Computed values

At the r²SCAN level, Ca substituting for Ni in Ni2Si [Pnma, orthorhombic] (most stable of the symmetry-inequivalent sites, chemical-potential limits from the pure elements or the onset of spontaneous vacancies, other compounds neglected) (remark: not checked against measurements) shows a solution energy of Ca under Ni-rich conditions, relative to bulk Ca of 2.79 eV and a solution energy of Ca under Si-rich conditions, relative to bulk Ca of 2.00 eV.

According to RPBE on r²SCAN geometries, interstitial Au in Ta2AlC [P63/mmc] (remark: not checked against measurements) has a solution energy of Au relative to bulk Au of 1.37 eV.